CoFeAlS4 (P4_122, no. 91) by r2SCAN -> G-modulus 51.1 GPa, Young's modulus 131 GPa, Poisson's ratio (μ) 0.28, D_calc 3.85 g/cc, bulk modulus of elasticity 99.9 GPa, universal anisotropy index A^U 0.21
K2MgSn2S6 (C2/m, no. 12) by r2SCAN+rVV10 -> G-modulus 24.6 GPa, Young's modulus 61.6 GPa, Poisson's ratio (μ) 0.25, D_calc 3.26 g/cc, bulk modulus of elasticity 40.1 GPa, universal anisotropy index A^U 0.76
AgCd2AlS4 (I-42m, no. 121) by r2SCAN -> G-modulus 18.9 GPa, Young's modulus 51.5 GPa, Poisson's ratio (μ) 0.37, D_calc 4.35 g/cc, bulk modulus of elasticity 64.2 GPa, universal anisotropy index A^U 1.0
Ca2Pd2Ga (Immm, no. 71) by r2SCAN -> G-modulus 29.4 GPa, Young's modulus 77.2 GPa, Poisson's ratio (μ) 0.31, D_calc 5.60 g/cc, bulk modulus of elasticity 65.6 GPa, universal anisotropy index A^U 0.61